{"compound": "ordered Sc0.5In0.5N", "space_group": "P3m1, #156", "method": "r2SCAN+D3(BJ)-ATM", "E_form [eV atom⁻¹]": -1.03}
{"compound": "ordered BaZr0.5Ti0.5O3", "space_group": "Fm-3m, #225", "method": "DFT-r2SCAN", "E_form [eV atom⁻¹]": -3.51}
{"compound": "Ba2AlSb", "space_group": "Amm2, #38", "method": "PET-OMat-S (machine-learned potential)", "E_form [eV atom⁻¹]": -0.61}
{"compound": "HfSiC2", "space_group": "R3m, #160", "method": "PET-OMAD-S (machine-learned potential)", "E_form [eV atom⁻¹]": 0.00}
{"compound": "La4Au2CuAgAl12", "space_group": "I4mm, #107", "method": "DFT-PBEsol", "E_form [eV atom⁻¹]": -0.57}
{"compound": "NbW3S8", "space_group": "Cm", "system": "sheet, 1 layer", "method": "DFT (LDA)", "remark": "doubtful: it includes the strain energy of another functional's geometry", "E_form [eV atom⁻¹]": -1.09}
{"compound": "Al4P2AsSb", "space_group": "Pm", "method": "DFT-PBEsol", "E_form [eV atom⁻¹]": -0.36}
{"compound": "MnCoSi", "space_group": "Pnma", "method": "PET-OMat-S (machine-learned potential)", "E_form [eV atom⁻¹]": -0.47}
{"compound": "Cs2PbCdCl6", "space_group": "P4/mmm, #123", "method": "DFT-PBE", "E_form [eV atom⁻¹]": -1.53}
{"compound": "NbC", "space_group": "P6_3/mmc, #194", "measured": "NbC (Fm-3m): formation enthalpy = -138.9 kJ/mol (298 K)", "method": "RPBE", "E_form [eV atom⁻¹]": -0.50}
{"compound": "ordered Cd0.8Hg0.2S0.2Te0.8", "space_group": "Imm2, #44", "method": "PET-MAD-S 1.6 (machine-learned potential)", "E_form [eV atom⁻¹]": -0.52}
{"compound": "ScGaYAlN4", "space_group": "Pm, #6", "method": "DFT-r2SCAN", "E_form [eV atom⁻¹]": -1.39}
{"compound": "ordered Hf0.5Zr0.5Se1.5Te0.5", "space_group": "P2_1/m, #11", "method": "PET-OMat-S (machine-learned potential)", "remark": "doubtful: it includes the strain energy of another functional's geometry", "E_form [eV atom⁻¹]": -1.20}
{"compound": "Al2B4P5N", "space_group": "C222", "method": "MACE-MPA-0 (machine-learned potential)", "E_form [eV atom⁻¹]": -0.20}
{"compound": "ScInAl2O6", "space_group": "R3, #146", "method": "MACE-MPA-0 (machine-learned potential)", "E_form [eV atom⁻¹]": -2.88}
{"compound": "Li2GaPTe", "space_group": "P4/mmm, #123", "method": "DFT-PBE", "E_form [eV atom⁻¹]": -0.48}